{"formula": "β-Br₃Sb", "xc": "r2SCAN+D4", "formation energy [eV per atom]": -0.67, "lab value": "Br3Sb (orthorhombic): formation enthalpy = -259.4 kJ/mol (298 K)"}
{"formula": "FeN₂Sr₂", "sg": "#139", "xc": "DFT (PBE)", "formation energy [eV per atom]": -0.49}
{"formula": "BaGeTeO6", "sg": "P312", "xc": "HSE06 hybrid DFT", "formation energy [eV per atom]": -1.83}
{"formula": "CuGe₂Zr", "sg": "#129", "xc": "r2SCAN meta-GGA", "formation energy [eV per atom]": -0.51}
{"formula": "GaIr₂Pa", "sg": "#51", "xc": "r2SCAN meta-GGA", "formation energy [eV per atom]": -0.76}
{"formula": "CrNaO₆V", "sg": "#5", "xc": "r2SCAN meta-GGA", "formation energy [eV per atom]": -2.13}
{"formula": "Hf₂PSeSi₂", "sg": "#129", "xc": "r2SCAN meta-GGA", "formation energy [eV per atom]": -0.96}
{"formula": "LiS₃Ta", "sg": "#8", "xc": "r2SCAN meta-GGA", "formation energy [eV per atom]": -1.22}
{"formula": "GeLi₂O₆Te", "sg": "#146", "xc": "DFT (PBE)", "formation energy [eV per atom]": -1.57}
{"formula": "CaFe2Cr3O8", "sg": "R-3m", "xc": "r2SCAN meta-GGA", "formation energy [eV per atom]": -2.23}
{"formula": "AuLuTe₂", "sg": "#33", "xc": "r2SCAN+rVV10", "formation energy [eV per atom]": -0.95}
{"formula": "periclase (MgO)", "xc": "r2SCAN+rVV10", "formation energy [eV per atom]": -3.03, "lab value": "formation enthalpy = -601.7 kJ/mol (periclase, 298 K, coarse crystals)"}
{"formula": "Gd₂HgSe₄", "sg": "#122", "xc": "r2SCAN meta-GGA", "formation energy [eV per atom]": -1.56}
{"formula": "Bi₆LiRh₂", "sg": "#148", "xc": "r2SCAN+D4", "formation energy [eV per atom]": -0.20}
{"formula": "CoF₃Na", "sg": "#161", "xc": "r2SCAN+U", "formation energy [eV per atom]": -2.62}
{"formula": "F₄KTl", "sg": "#123", "xc": "r2SCAN meta-GGA", "formation energy [eV per atom]": -2.38}